According to r²SCAN, the recoil ejection of SiHF2 from the surface of H-terminated Si(111) (one H per surface Si) after addition of 1.7 HF per nm² (whole SiHF2 group kicked along the outward surface normal, 1 Si–Si bond to the surface, group's Si atom 0.65 Å below the topmost atom, 1.15 nm² cell, 0 K) has a length of its Si-Si bond to the surface (before the kick) of 2.33 Å, a mean Si-F bond length within the group (before the kick) of 1.60 Å, a Si-H bond length within the group (before the kick) of 1.48 Å and a total Bader charge of the group (before the kick) of -0.25 e.
According to r2SCAN+rVV10, the ligand transfer F* + SiHCl(CH3)2 → H* + SiFCl(CH3)2, which hands H to a top Hf atom (originally bonded to 5 F and 1 O) on amorphous HfO2 with 6.7 F per nm² (1.19 nm² cell) (remark: this method missed its lab check on barriers; a higher saddle may lie on the way; one patch of a glass that a learned potential made; the barrier may be largely the molecule's release from another site; the surface is metastable, as it has a lower form) has an activation barrier (from the adsorbed state) of 1.41 eV, a transition-state energy (relative to the separated reactants) of 0.39 eV, a reverse barrier (from the adsorbed products) of 0.10 eV and an overall barrier (largest rise from any state to a later one, desorption included) of 1.75 eV.
At the r2SCAN+rVV10 level, tricarbonyl(2,3-dimethylbutadiene)ruthenium adsorbed on a full inhibitor layer of butylphosphonic acid (bound by BuPO3H2 + OH* → PC4H10O3* + H2O; 3.4 per nm²) on amorphous SiO2 with 4.1 OH per nm² (1.45 nm² cell) (remark: not checked against measurements; one patch of a glass that a learned potential made; the slab has a lower form) shows a molecular adsorption energy (negative if bound) of -0.73 eV.
According to r2SCAN+rVV10//rev-vdW-DF2, Si-terminated CoSi2(111) slab with adsorbed cyclo[C(CH2CH3)(SiI3)CHCHCHCH] (remark: the same calculation in rev-vdW-DF2 missed its lab check on binding energies) has a harmonic free energy of adsorption at 10 Pa (200 °C) of 0.63 eV, a harmonic free energy of adsorption at 10 Pa (300 °C) of 0.93 eV and a harmonic free energy of adsorption at 10 Pa (400 °C) of 1.22 eV.
At the rev-vdW-DF2 level, Si2H6(ads) on Si-terminated MoSi2(112), tetragonal phase (remark: this method missed its lab check on binding energies) shows a harmonic free energy of adsorption at 10 Pa (200 °C) of 0.70 eV, a harmonic free energy of adsorption at 10 Pa (300 °C) of 0.91 eV and a harmonic free energy of adsorption at 10 Pa (400 °C) of 1.12 eV.
According to RPBE//r2SCAN+rVV10, the reaction Zr* + 4 F* + 3 SiBr4(g) → Zr vacancy + ZrFBr3(g) + 3 SiFBr3(g) at a top Zr atom (originally bonded to already come out onto the surface, 6.4 Å from its site, and has 6 F) on fluorinated monoclinic ZrO2(-111), with 18.0 F per nm² (in a rebuilt form of the surface, 1.33 nm² cell) (remark: r2SCAN+rVV10 missed its lab check on which materials etch; the surface has many rebuilt forms, and lower ones may exist; the surface is metastable, as it has a lower form) has an overall reaction energy per atom removed of 0.23 eV.
At the r2SCAN with spin–orbit coupling level, intermetallic Hf2Pd [I4/mmm, no. 139] (structure optimized with r2SCAN) shows a product ρλ of resistivity and mean free path (constant mean free path, along a) of 12.1 ×10⁻¹⁶ Ω m², a product ρλ of resistivity and mean free path (constant mean free path, along c) of 12.7 ×10⁻¹⁶ Ω m² and a product ρλ of resistivity and mean free path (constant mean free path, from the conductivity's mean over directions) of 12.3 ×10⁻¹⁶ Ω m².
At the HSE06 (relaxed in HSE06) level, F_i in a-In-Ga-O (In:Ga = 3:1) (fluoride when the charge is -1, F bridging In, In and Ga at 2.13, 2.22 and 2.33 Å respectively, Fermi level at the CB minimum, μ_F taken from ½F2) (remark: a learned potential made the glass; not checked against measurements; one site in one model) shows a formation energy (charge -1) of -2.77 eV.